A vanadium-for-Ge substitution in orthorhombic CuGeO3 (sublattice concentration 1/8) was studied in r2SCAN+rVV10 (remark: not the ground state), where its net magnetic moment of the simulation cell (spin only) equals 7 μ_B and its max. atomic spin moment ms equals 0.711 μ_B.